Computed values

Crystal  Case  Theory  Remark  Result
ZrI4 adsorbed on α-cristobalite SiO2(101) with 4.9 single silanols per nm²  coverage 0.61 per nm², intact  ωB97M-V//r2SCAN+rVV10  the same calculation in r2SCAN+rVV10 missed its lab check  electronic adsorption energy ΔE$_{ads}$, exothermic negative -1.17 eV
SiH2(NMe2)2 adsorbed on Ru(0001), with a full layer of H in fcc hollows  associative (non-dissociative) adsorption at 0.99 nm⁻²  rev-vdW-DF2  not checked against measurements  electronic adsorption energy ΔE$_{ads}$, exothermic negative -0.55 eV
MeSH adsorbed on amorphous Al2O3 with 7.2 OH per nm²  associative (non-dissociative) adsorption at 0.90 nm⁻²  ωB97M-V//r2SCAN+rVV10  not checked against measurements; one small patch, and a learned potential made the glass; the surface is metastable, as it has a lower form  electronic adsorption energy ΔE$_{ads}$, exothermic negative -0.80 eV
CO on pristine cubic (bixbyite) Y$_{2}$O$_{3}$(111)  associative (non-dissociative) adsorption at 0.52 nm⁻²  RPBE-D3//r2SCAN+rVV10  -  electronic adsorption energy ΔE$_{ads}$, exothermic negative -0.36 eV
iPr-dad adsorbed on Ni(111)  iPr-dad: 1,4-diisopropyl-1,4-diazabutadiene  optB88-vdW//rev-vdW-DF2  the same calculation in rev-vdW-DF2 missed its lab check  adsorbate binding energy (negative = attractive) -2.65 eV; formation energy taking CH$_{4}$(g), NH$_{3}$(g) and H$_{2}$(g) as reference states 5.53 eV
HF adsorbed on bare Si(100), with buckled dimers (p(2×2))  coverage 0.85 per nm², intact  rev-vdW-DF2//r2SCAN+rVV10  the same calculation in r2SCAN+rVV10 missed its lab check; at best metastable, as a reacted form is lower in r2SCAN+rVV10  electronic adsorption energy ΔE$_{ads}$, exothermic negative -0.30 eV
Al(NMe2)3 adsorbed on bare monoclinic HfO2(-111)  associative (non-dissociative) adsorption at 0.76 nm⁻²  rev-vdW-DF2//r2SCAN+rVV10  not checked against measurements; counts from the monomer, though the vapour can be largely dimers  electronic adsorption energy ΔE$_{ads}$, exothermic negative -3.69 eV
HiPr-amd adsorbed on Ni-terminated δ-Ni2Si(100) (axes b < a < c)  HiPr-amd: N,N'-diisopropylacetamidine  rev-vdW-DF2  this method missed its lab check  adsorbate binding energy (negative = attractive) -2.01 eV; formation energy taking CH$_{4}$(g), NH$_{3}$(g) and H$_{2}$(g) as reference states 4.68 eV
CF4 adsorbed on bare Mo(110)  coverage 0.89 per nm², intact  r2SCAN+rVV10  this method missed its lab check  electronic adsorption energy ΔE$_{ads}$, exothermic negative -0.21 eV
acetic acid adsorbed on hydroxylated hexagonal La2O3(0001), with 10.0 OH per nm²  associative (non-dissociative) adsorption at 0.83 nm⁻²  ωB97M-V//r2SCAN+rVV10  not checked against measurements; one of several forms of this termination; the surface is metastable, as it has a lower form; at best metastable, as a reacted form is lower in r2SCAN+rVV10; a bond of the surface opens  electronic adsorption energy ΔE$_{ads}$, exothermic negative -0.84 eV
Rh(CH$_{2}$CHCH$_{2}$)(CO)$_{2}$/Rh(211) adsorption system  -  rev-vdW-DF2  this method missed its lab check  adsorbate binding energy (negative = attractive) -4.30 eV; energy of formation from Rh(s), CH$_{4}$(g), H$_{2}$O(g) and H$_{2}$(g) 3.38 eV
C$_{2}$H$_{4}$ on hydroxyl-covered rutile SnO$_{2}$ (110) with μ1-OH and bridging OH densities of 4.7 and 4.7 nm⁻², respectively  associative (non-dissociative) adsorption at 0.78 nm⁻²  ωB97M-V//r2SCAN+rVV10  not checked against measurements; depends on the slab's thickness  electronic adsorption energy ΔE$_{ads}$, exothermic negative -0.28 eV
XeF2 adsorbed on β-Si3N4(0001) with 6.0 F and 6.0 NH per nm²  coverage 0.67 per nm², intact  ωB97M-V//r2SCAN+rVV10  not checked against measurements; at best metastable, as a reacted form is lower in r2SCAN+rVV10  electronic adsorption energy ΔE$_{ads}$, exothermic negative -0.45 eV
MeOH adsorbed on hydroxylated anatase TiO2(001), with 4.7 terminal OH per nm²  coverage 0.78 per nm², intact  RPA+rSE@PBEsol//r2SCAN+rVV10  not checked against measurements; the real surface's reconstruction is left out  electronic adsorption energy ΔE$_{ads}$, exothermic negative -0.85 eV
CH$_{3}$I adsorbate on IrSi(011) with Si termination, indexed with axes b < a < c  -  optB88-vdW//rev-vdW-DF2  the same calculation in rev-vdW-DF2 missed its lab check  adsorbate binding energy (negative = attractive) -0.66 eV; formation energy taking CH$_{4}$(g), HI(g) and H$_{2}$(g) as reference states -0.02 eV
NO adsorbate on the Ni/Si-terminated NiSi(111) facet  -  RPBE//rev-vdW-DF2  the same calculation in rev-vdW-DF2 missed its lab check  adsorbate binding energy (negative = attractive) -1.91 eV; formation energy taking NH$_{3}$(g), H$_{2}$O(g) and H$_{2}$(g) as reference states 2.18 eV